DFT results

Within PBEsol, ScInGa2O6 (P3m1) (+0.5% biaxial strain in the (0001) plane) is found to have a length of lattice vector a of 3.331 Å, a cell length c of 12.11 Å, a ρ of 5.638 g cm⁻³, a nearest-neighbor distance averaged over all atoms of 2.018 Å, a shortest bond length from Sc to its first coordination sphere of 1.923 Å and a distance from scandium to the furthest atom in its first coordination sphere of 2.130 Å. In the lab, unstrained BN (phase not stated) shows a density of 2.3 g/cm³ (pyrolytic). In the lab, unstrained BN (α, hexagonal, P-6m2) shows a = 2.504, c = 6.661 Å. hexagonal BN (P$\bar{6}$m2) (+2% isotropic strain within the (0001) plane) was studied in rev-vdW-DF2, where its length of lattice vector a equals 2.563 Å, its cell length c equals 6.520 Å, its ρ equals 2.223 g cm⁻³, its nearest-neighbor distance averaged over all atoms equals 1.479 Å, its shortest bond length from B to its first coordination sphere equals 1.479 Å and its distance from boron to the furthest atom in its first coordination sphere equals 1.479 Å. Within PBEsol, monoclinic Zn$_{6}$S$_{2}$Se$_{3}$Te (Cm) (uniaxial strain ε = -1.2% along [010]) is found to have a length of lattice vector a of 13.18 Å, a unit-cell parameter b of 3.930 Å, a cell length c of 11.28 Å, a ρ of 5.158 g cm⁻³, a nearest-neighbor distance averaged over all atoms of 2.386 Å and a shortest bond length from S to its first coordination sphere of 2.320 Å. monoclinic FeNbO$_{2}$S$_{2}$ (Pm) (at 8 gigapascals) was studied in PBEsol, where its length of lattice vector a equals 4.738 Å, its unit-cell parameter b equals 3.317 Å, its cell length c equals 4.771 Å, its ρ equals 5.425 g cm⁻³, its nearest-neighbor distance averaged over all atoms equals 1.973 Å and its mean distance d$_{avg}$ of the 6 nearest atoms from the Fe site equals 2.074 Å. Measurements on unstrained SiC (6H, P63mc) find a density of 3.21 g/cm³. Measurements on unstrained SiC (hexagonal, P63mc) find a = 3.073, c = 15.118 Å. 6H-SiC (-2% isotropic strain within the (0001) plane) was studied in PBEsol, where its length of lattice vector a equals 3.019 Å, its cell length c equals 15.18 Å, its ρ equals 3.334 g cm⁻³, its nearest-neighbor distance averaged over all atoms equals 1.859 Å, its shortest bond length from Si to its first coordination sphere equals 1.858 Å and its distance from silicon to the furthest atom in its first coordination sphere equals 1.888 Å. monoclinic AlB$_{2}$N$_{2}$P (Cm) (+1% isotropic strain within the (001) plane) was studied in r²SCAN+D3(BJ), where its length of lattice vector a equals 13.09 Å, its unit-cell parameter b equals 2.978 Å, its cell length c equals 8.712 Å, its ρ equals 2.609 g cm⁻³, its nearest-neighbor distance averaged over all atoms equals 1.621 Å and its shortest bond length from P to its first coordination sphere equals 1.813 Å. tetragonal ZrCuPb$_{2}$ (P4/nmm) (+1.2% isotropic strain within the (001) plane) was studied in PBEsol, where its length of lattice vector a equals 4.363 Å, its cell length c equals 9.000 Å, its ρ equals 11.04 g cm⁻³, its nearest-neighbor distance averaged over all atoms equals 2.873 Å, its shortest bond length from Zr to its first coordination sphere equals 2.998 Å and its distance from zirconium to the furthest atom in its first coordination sphere equals 3.275 Å. ScTaO4 (P-4m2) (at 2.5 GPa) was studied in LDA, where its length of lattice vector a equals 3.438 Å, its cell length c equals 5.044 Å, its ρ equals 8.077 g cm⁻³ and its relative volume change equals -1.140 %. As measured, unstrained CoFe (wairauite, Pm-3m) has a density of 8.23 g/cm³ (calculated from X-ray cell). orthorhombic CoFe (Pmm2) (-1% isotropic strain within the (001) plane) was studied in PBEsol, where its length of lattice vector a equals 2.755 Å, its unit-cell parameter b equals 3.914 Å, its cell length c equals 7.964 Å, its ρ equals 8.879 g cm⁻³, its nearest-neighbor distance averaged over all atoms equals 2.393 Å and its shortest bond length from Co to its first coordination sphere equals 2.393 Å. monoclinic ordered Zr$_{0.5}$Ti$_{0.5}$Si$_{2}$ (C2/m) (-1% isotropic strain within the (010) plane) was studied in r2SCAN, where its length of lattice vector a equals 14.12 Å, its unit-cell parameter b equals 3.640 Å, its cell length c equals 7.158 Å, its ρ equals 4.541 g cm⁻³, its nearest-neighbor distance averaged over all atoms equals 2.507 Å and its shortest bond length from Si to its first coordination sphere equals 2.328 Å. Within PBE+D3(BJ), MoNbS4 (P-6m2) is found to have a length of lattice vector a of 3.226 Å, a cell length c of 11.97 Å, a ρ of 4.881 g cm⁻³, a nearest-neighbor distance averaged over all atoms of 2.433 Å, a shortest bond length from S to its first coordination sphere of 2.415 Å and a distance from sulfur to the furthest atom in its first coordination sphere of 2.451 Å. Ga2AlSb3 (Imm2) was studied in PBE, where its length of lattice vector a equals 4.405 Å, its unit-cell parameter b equals 13.20 Å, its cell length c equals 6.210 Å, its ρ equals 4.892 g cm⁻³, its nearest-neighbor distance averaged over all atoms equals 2.691 Å and its shortest bond length from Ga to its first coordination sphere equals 2.689 Å. RbNaHI (P4mm) (+2% uniaxial strain along [001]) was studied in PBE, where its length of lattice vector a equals 4.330 Å, its cell length c equals 7.606 Å, its ρ equals 2.753 g cm⁻³, its nearest-neighbor distance averaged over all atoms equals 2.691 Å, its shortest bond length from H to its first coordination sphere equals 2.211 Å and its distance from hydrogen to the furthest atom in its first coordination sphere equals 2.211 Å. Within PBEsol, tetragonal Ba$_{2}$ZrTiO$_{6}$ (P4/mmm) is found to have a length of lattice vector a of 5.756 Å, a cell length c of 4.106 Å, a ρ of 6.222 g cm⁻³, a nearest-neighbor distance averaged over all atoms of 2.177 Å, a shortest bond length from Ba to its first coordination sphere of 2.878 Å and a distance from barium to the furthest atom in its first coordination sphere of 2.891 Å. Within PBE, orthorhombic ReMoO$_{6}$ (Cmmm) (+1.5% isotropic strain within the (100) plane) is found to have a length of lattice vector a of 7.359 Å, a unit-cell parameter b of 13.01 Å, a cell length c of 7.703 Å, a ρ of 5.107 g cm⁻³, a nearest-neighbor distance averaged over all atoms of 1.897 Å and a shortest bond length from Mo to its first coordination sphere of 1.893 Å. Within PBE, trigonal ordered Cd$_{0.5}$Zn$_{0.5}$O (P3m1) (+0.75% isotropic strain within the (0001) plane) is found to have a length of lattice vector a of 3.456 Å, a cell length c of 5.638 Å, a ρ of 5.974 g cm⁻³, a nearest-neighbor distance averaged over all atoms of 2.048 Å, a shortest bond length from Zn to its first coordination sphere of 1.970 Å and a distance from zinc to the furthest atom in its first coordination sphere of 2.073 Å. ordered In₀.₅Ga₀.₅AlO₃ (#146) was studied in PBE, where its length of lattice vector a equals 5.053 Å, its cell length c equals 13.72 Å, its ρ equals 5.491 g cm⁻³ and its nearest-neighbor distance averaged over all atoms equals 1.930 Å. orthorhombic Cs$_{2}$CoSe$_{2}$ (Ibam) (+1.6% isotropic strain within the (100) plane) was studied in PBEsol (remark: not the ground state), where its length of lattice vector a equals 7.225 Å, its unit-cell parameter b equals 14.35 Å, its cell length c equals 6.563 Å, its ρ equals 4.710 g cm⁻³, its nearest-neighbor distance averaged over all atoms equals 2.871 Å and its shortest bond length from Co to its first coordination sphere equals 2.409 Å. When In (A6, I4/mmm) is measured, the density is 7.31 g/cm³ (298 K). Within r2SCAN, cubic In (I$\bar{4}$3d) is found to have a length of lattice vector a of 6.828 Å, a ρ of 7.186 g cm⁻³, a nearest-neighbor distance averaged over all atoms of 3.194 Å, a shortest bond length from In to its first coordination sphere of 3.194 Å and a distance from indium to the furthest atom in its first coordination sphere of 3.194 Å. Within rev-vdW-DF2, hexagonal TiReTe$_{4}$ (P$\bar{6}$m2) is found to have a length of lattice vector a of 3.681 Å, a cell length c of 13.44 Å, a ρ of 7.838 g cm⁻³ and a nearest-neighbor distance averaged over all atoms of 2.744 Å. rhombohedral PbIn$_{2}$ZrO$_{6}$ (R32) (at 1.5 gigapascals) was studied in r2SCAN, where its length of lattice vector a equals 5.781 Å, its cell length c equals 13.92 Å, its ρ equals 7.714 g cm⁻³, its nearest-neighbor distance averaged over all atoms equals 2.087 Å, its shortest bond length from Pb to its first coordination sphere equals 2.372 Å and its distance from lead to the furthest atom in its first coordination sphere equals 2.372 Å. Within PBEsol, InBP2 (P-4m2) is found to have a length of lattice vector a of 3.555 Å, a cell length c of 5.544 Å, a ρ of 4.444 g cm⁻³ and a nearest-neighbor distance averaged over all atoms of 2.166 Å. tetragonal TiNbO$_{4}$ (P$\bar{4}$m2) (at 6 gigapascals) was studied in PBEsol, where its length of lattice vector a equals 3.425 Å, its cell length c equals 4.980 Å, its ρ equals 5.820 g cm⁻³, its nearest-neighbor distance averaged over all atoms equals 1.960 Å, its shortest bond length from O to its first coordination sphere equals 1.958 Å and its distance from oxygen to the furthest atom in its first coordination sphere equals 1.961 Å. Within r2SCAN, tetragonal ordered Hf$_{0.8}$Ti$_{0.2}$N (I4/mmm) (+1% isotropic strain within the (001) plane) is found to have a length of lattice vector a of 3.187 Å, a cell length c of 22.33 Å, a ρ of 12.18 g cm⁻³, a nearest-neighbor distance averaged over all atoms of 2.204 Å, a shortest bond length from N to its first coordination sphere of 2.136 Å and a distance from nitrogen to the furthest atom in its first coordination sphere of 2.291 Å. Within PBE+U, orthorhombic Na$_{2}$Ni$_{2}$F$_{7}$ (Imma) is found to have a length of lattice vector a of 7.236 Å, a unit-cell parameter b of 10.28 Å and a cell length c of 7.477 Å. Within r2SCAN, YTaAg2Cu8 (R3m) is found to have a length of lattice vector a of 4.906 Å, a cell length c of 24.20 Å, a ρ of 9.815 g cm⁻³, a nearest-neighbor distance averaged over all atoms of 2.559 Å, a shortest bond length from Y to its first coordination sphere of 2.880 Å and a distance from yttrium to the furthest atom in its first coordination sphere of 3.095 Å. triclinic La$_{4}$FeZnO$_{8}$ (P1) was studied in PBE+U, where its length of lattice vector a equals 5.574 Å, its unit-cell parameter b equals 5.842 Å and its cell length c equals 6.852 Å. Within PBE+U, monoclinic Mg$_{2}$MnAs$_{2}$O$_{8}$ (P2$_{1}$/c) is found to have a length of lattice vector a of 5.384 Å, a unit-cell parameter b of 8.673 Å, a cell length c of 9.260 Å and a lattice angle β of the conventional cell of 119.9 degrees. Within r2SCAN, monoclinic TiSiN$_{2}$O (Cc) (+2.4% isotropic strain within the (010) plane) is found to have a length of lattice vector a of 9.775 Å, a unit-cell parameter b of 5.645 Å, a cell length c of 5.206 Å, a ρ of 2.774 g cm⁻³, a nearest-neighbor distance averaged over all atoms of 1.717 Å and a shortest bond length from Ti to its first coordination sphere of 1.838 Å. Within PBEsol, orthorhombic TaV$_{2}$NbSi$_{4}$ (Pmmm) (at 12 gigapascals) is found to have a length of lattice vector a of 3.321 Å, a unit-cell parameter b of 4.268 Å, a cell length c of 7.485 Å, a ρ of 7.641 g cm⁻³, a nearest-neighbor distance averaged over all atoms of 2.501 Å and a shortest bond length from Si to its first coordination sphere of 2.498 Å. Sr2HfSnO6 (P4/mmm) (started as P4/mmm) was studied in PBEsol, where its length of lattice vector a equals 4.089 Å, its cell length c equals 8.121 Å, its ρ equals 6.950 g cm⁻³, its nearest-neighbor distance averaged over all atoms equals 2.202 Å and its shortest Sn–X distance (X any atom) equals 2.022 Å. Within r2SCAN, orthorhombic VMoGeSi$_{3}$ (Amm2) (at 4.5 gigapascals) is found to have a length of lattice vector a of 4.487 Å, a unit-cell parameter b of 4.493 Å, a cell length c of 7.826 Å, a ρ of 6.394 g cm⁻³, a nearest-neighbor distance averaged over all atoms of 2.559 Å and a shortest bond length from Mo to its first coordination sphere of 2.561 Å.